DFT results

Within SOGGA11, ZnGa₂SnN₄ in Pm is found to have a softest optical mode frequency at q = 0 (negative if unstable) of 104.6 cm^-1.
Y₆Rh₂Al₅SnGe₄ in Amm2 was studied in rev-vdW-DF2, where its D(E) averaged from about 0.4 eV below to about 0.4 eV above EF equals 0.367 states/eV per atom.
Sb₂B₂PAs₃ in Cm was studied in PET-OMat-S (machine-learned potential), where its bulk elastic modulus equals 47 GPa.
GdZnAsO in P4/nmm was studied in MACE-MPA-0 (machine-learned potential), where its heat of formation equals -1.89 eV per atom.
Within LDA+U, monoclinic FeNbO4 in P2/c (-2% biaxial strain in the (001) plane) is found to have a net spin moment of 0.83 Bohr magnetons per atom.
Within rSCAN, PbPd6Bi in P4/mmm (remark: doubtful) is found to have a D(E) averaged from about 0.2 eV below to about 0.2 eV above EF of 0.473 states/eV per atom.
Mn2FeSn3 in Cmmm was studied in GGA-PBEsol, where its cell volume per atom equals 17.6 Å3/atom.
MnNi₂Li in Fm-3m (lattice parameters set to MnPd₂Li values) was studied in r²SCAN, where its calculated band gap equals 0.00 eV.